Compound; Symmetry; System; Method; Remark; Result
ZrWC2; -; (11-20) film, about 9 Å thick (on the ordered crystal's own axes); PW91; -; calculated E_gap 0.00 eV
CSi3(11-20) surface; P3m1; 10.1 Å film; PBE; -; density of states within about 0.2 eV of the Fermi energy 0.162 states/eV per atom
VTaN2; P3; neutral tantalum-on-vanadium antisite (Ta_V) (site 1 of 3), 36-atom cell, from the pure elements; TPSS; doubtful: it includes the strain energy of another functional's geometry; formation enthalpy -0.21 eV
GaB4P5; Cm; Zn substituting for B (site 2 of 4), 1 in 12; PBEsol; -; "a 11.14 Å; lattice constant b 3.303 Å; lattice constant c 8.301 Å; ⟨d⟩ from the doped site to its 4 NNs 2.220 Å; relative change in volume per atom 3.255 %"